Calculated properties

Ca2MgPd3Sb4 [P-4m2], neutral calcium interstitial (Ca_i), simulation box of 30 atoms by r²SCAN → largest shift of a host atom 1.992 Å
Ta4Mo5 [I4/mmm], (110) facet, 6.8-Å-thick slab by r²SCAN → surface energy 2.95 J/m²
Nb3B2 [P4/mbm] by vdW-DF3-opt1 → density of states within about 0.4 eV of the Fermi level 0.329 states/eV per atom
Sn3Ge2Si [I-4m2], (100) facet, 6.5-Å-thick slab passivated with hydrogen by LDA → electron affinity 3.48 eV